Calculations on a sheet of WSSe (Pnma) (1 layer) with rMS-RPBEl yield an electron affinity of 3.52 eV.

With r²SCAN, we obtain for monoclinic LiLa<sub>2</sub>SbO<sub>6</sub>(010) (P2<sub>1</sub>/c) (11.5 Å thick film) a surface energy of 1.25 J/m².

Calculations on an isolated sheet of Mo4ReS9Te (Cm) (layer number N = 1) with r²SCAN yield an electronic density of states near the Fermi level (within about 0.2 eV) of 0.289 states/eV per atom, a spin polarisation near the Fermi level of 7.88 % and a maximum atom-resolved spin moment of 0.428 μB.

With HSE06, we obtain for Ba5SrS4O2 (C2/m) a ρ of 4.597 g cm⁻³, a mean nearest-neighbour distance of 2.882 Å, a unit-cell edge length a of 7.527 Å, a unit-cell parameter b of 12.87 Å, a unit cell dimension c of 7.524 Å and a ∠(a, c) of the conventional cell of 112.2 deg.